Calculated properties

With r²SCAN, we obtain for orthorhombic Tb4GaSbS9 [Aea2] an energy offset between the first and second valence bands of 0.00 eV.
With r²SCAN, we obtain for Na2Lu2B2TeO10 [P21/c] an energy offset between the first and second valence bands of 0.00 eV.
Calculations on monoclinic Bi2ScRhO6 [P2_1/c] with r²SCAN yield an energy offset between the first and second valence bands of 0.00 eV.
Calculations on orthorhombic Yb2HfH8 [Imm2] with r²SCAN yield an energy offset between the first and second valence bands of 0.01 eV.
With r²SCAN+rVV10, we obtain for CsNa2BS3 [Pmmn] an energy offset between the first and second valence bands of 0.00 eV.
With r²SCAN+rVV10, we obtain for triclinic C15H11FO [P-1] an energy offset between the first and second valence bands of 0.13 eV.
Calculations on trigonal AcH2I [P-3m1] with r²SCAN+rVV10 yield an energy offset between the first and second valence bands of 0.33 eV.
With r²SCAN+rVV10, we obtain for triclinic C10H11N3O5 [P-1] an energy offset between the first and second valence bands of 0.08 eV.